Computed values

| compound | symmetry | theory | resistivity at 300 K of a square wire 8 nm wide in r2SCAN [μΩ cm] |
|---|---|---|---|
| ZrAs | Fm-3m | r2SCAN | 48.1 |
| Pt2InSb | P-6m2 | r2SCAN | 16.4 |
| GaPt4SiZn | No. 123 | r2SCAN | 12.6 |
| ReB2-type B2W | No. 194 | r2SCAN | 19.2 |
| Au3Cd | No. 221 | r2SCAN | 17.0 |
| LiMgPt2 | No. 225 | r2SCAN | 14.3 |
| Be4Ni5Si3 | No. 166 | r2SCAN | 17.5 |
| Ge2LiNi2 | No. 164 | r2SCAN | 20.0 |
| NbW | Imma | r2SCAN | 14.3 |
| Ge4MoNb | No. 123 | r2SCAN | 36.8 |
| C3Mg2O3Ti4 | No. 164 | r2SCAN | 31.1 |
| H2SSc2 | No. 194 | r2SCAN | 49.4 |
| S2Sc3Si | No. 71 | r2SCAN | 27.8 |
| Al2Pd5Pr | No. 139 | r2SCAN | 23.7 |
| IrPdSc2 | No. 225 | r2SCAN | 12.4 |
| rock-salt SeY | No. 225 | r2SCAN | 47.5 |
| NiAs-type AsTi | - | r2SCAN | 27.5 |
| NaCl-type BiSc | - | r2SCAN | 68.7 |
| Li3Ga2 | R-3m | r2SCAN | 27.1 |
| InNi2Sb | No. 51 | r2SCAN | 17.0 |
| AuHfZr | No. 107 | r2SCAN | 47.0 |
| PdTe | No. 160 | r2SCAN | 26.3 |
| BaGePd | No. 198 | r2SCAN | 99.1 |
| AuSiSr | No. 187 | r2SCAN | 26.0 |
| CLa3Sn | No. 221 | r2SCAN | 119.5 |
| BeGa2SiSr2 | No. 187 | r2SCAN | 52.1 |
| rock-salt LaSe | No. 225 | r2SCAN | 34.6 |
| NiGa | P6/mmm | r2SCAN | 6.5 |
| RaPd2P2 | P4/mmm | r2SCAN | 27.8 |
| ordered Hf0.5Ti0.5C | No. 166 | r2SCAN | 45.3 |
| BaIn2 | Imma | r2SCAN | 69.4 |
| BiPd | No. 194 | r2SCAN | 23.2 |